First-principles data

Within r2SCAN, Te (P3_121) (-1.2% uniaxial strain along [0001]) is found to have an E_strain of 0.591 meV/atom and a uniaxial stress σ (positive in tension) of -0.441 GPa. AlB2-type NbB2 (P6/mmm) (+4.5% shear strain between [1-100] and [11-20]) was studied in PET-OMAD-S (machine-learned potential), where its E_strain equals 12.30 meV/atom and its τ equals 9.618 GPa. As2Se3 (C2/m) (+1% uniaxial strain along [010]) was studied in r2SCAN+D3(BJ), where its E_strain equals 0.671 meV/atom and its uniaxial stress σ (positive in tension) equals 0.910 GPa. Ag2CuAl4 (R3m) (-3% biaxial strain in the (0001) plane) was studied in MACE-MPA-0 (machine-learned potential), where its E_strain equals 13.97 meV/atom and its ⟨σ∥⟩ (tension positive) equals -5.133 GPa. Within PBEsol, NaCl3 (R-3m) (+0.5% uniaxial strain along [1-100]) is found to have an E_strain of -0.077 meV/atom and a uniaxial stress σ (positive in tension) of 0.017 GPa. Within MACE-MPA-0 (machine-learned potential), CdAl2O4 (Imma) (+3% biaxial strain in the (001) plane) is found to have an E_strain of 13.72 meV/atom and a ⟨σ∥⟩ (tension positive) of 6.390 GPa. BaSrRu2O6 (Imm2) (+1.5% uniaxial strain along [001], other dimensions held) was studied in PET-OMat-S (machine-learned potential), where its E_strain equals 2.332 meV/atom and its uniaxial stress σ (positive in tension) equals 3.815 GPa. Within PET-OMat-S (machine-learned potential), V3Pd2Pt (P4/mmm) (+1.6% uniaxial strain along [110]) is found to have an E_strain of 1.669 meV/atom and a uniaxial stress σ (positive in tension) of 2.361 GPa. ZrMoWO8 (Cm) (+0.75% uniaxial strain along [010]) was studied in SevenNet-0 (machine-learned potential), where its E_strain equals 0.187 meV/atom and its uniaxial stress σ (positive in tension) equals 0.479 GPa. Within PET-OMat-S (machine-learned potential), monoclinic Cu2SiS3 (Cc) (+5.4% shear strain between [100] and [010]) is found to have an E_strain of 6.162 meV/atom and a τ of 2.039 GPa. Within PET-MAD-S 1.6 (machine-learned potential), ordered Ta0.5Nb0.5N (Imm2) (+2.4% biaxial strain in the (001) plane, other dimensions held) is found to have an E_strain of 25.80 meV/atom and a ⟨σ∥⟩ (tension positive) of 15.33 GPa. Within rev-vdW-DF2, Ge2As2Te5 (P-3m1) (+1.5% uniaxial strain along [0001]) is found to have an E_strain of 0.637 meV/atom and a uniaxial stress σ (positive in tension) of 0.501 GPa. Al5GaN5As (P1) (-2.4% biaxial strain in the (001) plane) was studied in PET-MAD-S 1.6 (machine-learned potential), where its E_strain equals 14.29 meV/atom and its ⟨σ∥⟩ (tension positive) equals -7.918 GPa. Within r2SCAN, Y2NiAl4Ge2 (I4/mmm) (-1.2% biaxial strain in the (110) plane) is found to have an E_strain of 3.990 meV/atom and a ⟨σ∥⟩ (tension positive) of -2.952 GPa. Ba2SrIn2As4 (C2/m) (+2.4% biaxial strain in the (001) plane) was studied in r2SCAN, where its E_strain equals 8.494 meV/atom and its ⟨σ∥⟩ (tension positive) equals 1.850 GPa. MgC2 (P4_2/mnm) (+1.5% biaxial strain in the (100) plane) was studied in PET-OMat-S (machine-learned potential), where its E_strain equals 1.075 meV/atom and its ⟨σ∥⟩ (tension positive) equals 0.889 GPa.